Computed values

[PBE0] GdY₁₇Ga₆O₃₆ (Cm) (remark: the magnetic order is undecided): largest atomic moment = 6.87 μB, magnetisation = 0.10 T
[r²SCAN] Al₁₃TiO₇N₉ (Pm): density = 3.41 g/cm³, energy above competing phases = 91 meV/atom, cohesive energy = 6.01 eV/atom
[r²SCAN] YTc₃B₂ (P6/mmm): bulk modulus = 210 GPa
[r²SCAN] PdInSb (F-43m): volume = 23 Å³/atom
[r²SCAN] Os3Ir2B (P-6m2): formation energy = -0.1 eV/atom
[r²SCAN] Na₂Ta₅N₈ (P2/m): density = 10.03 g/cm³, energy above competing phases = 62 meV/atom, cohesive energy = 6.49 eV/atom, states at Fermi level = 0.23 per eV per atom
[r²SCAN] LaPdGe (P4/nmm): density = 7.66 g/cm³, cohesive energy = 4.83 eV/atom, states at Fermi level = 0.962 per eV per atom
[DD-RSH-CAM with spin-orbit coupling] Bi(HSeO₃)(SeO₃) (Cc): computed band gap = 5.4 eV
[the study of doping limits (r2SCAN, against HSE06's band edges)] BiRuS (Pbca): p-type doping limit above the valence-band top = -0.56 eV, n-type doping limit below the conduction-band bottom = -0.37 eV
[r²SCAN] Mo₆ZnP (Pm-3): formation energy = -0.1 eV/atom
[HSE06] Bi₃O₂Se₃ (I4/mmm): computed band gap = 0.9 eV
[r²SCAN] marcasite-type RuSb2 (Pnnm), (101) surface: work function = 4.7 eV
[r2SCAN+rVV10] CsZr₅N₆ (P6₃/mmc): volume = 14 Å³/atom
[r2SCAN+rVV10] Ba₇Hf₄O₁₃(O₂)₂ (P2₁/c): formation energy = -3.3 eV/atom
[HSE06] MgZr₂O₅ (Cmcm): computed least direct gap = 6.16 eV
[r²SCAN] Y₃Nb₂Si₃ (P6₃/mcm): volume = 20 Å³/atom
[r2SCAN+rVV10, without spin-orbit coupling, averaged at 300 K, over all directions] Rb₂Ge₂Se₅ (I-42m): mean hole mass = 1.10 mₑ
[r²SCAN] Ag3BiCl6 (R-3), (0001) surface: ionization energy = 7.0 eV
[r2SCAN+rVV10] Sr₂BeO₃(100) slab (Cmce): surface energy = 1.1 J/m2
[HSE06+D3] Cd₇PdCl₁₂F₆ (P312): computed band gap with spin-orbit coupling = 2.95 eV, density = 4.43 g/cm³, energy above competing phases = 9 meV/atom
[r²SCAN] Zn2SiO4-III (Pnma): formation energy = -2.2 eV/atom; vs observed: Zn2SiO4 (R-3): formation enthalpy -2.434 eV/atom
[r²SCAN] NiCu₄Sb₂ (R-3m): density = 7.40 g/cm³, cohesive energy = 3.57 eV/atom, states at Fermi level = 0.438 per eV per atom
[HSE06] Ba4Al6O13 (I-43m): net magnetic moment = 0.0 μB/atom
[r2SCAN, from the Fermi surface] Ta₂FeOsAl₂ (Cmcm): mean plasma frequency = 2.59 eV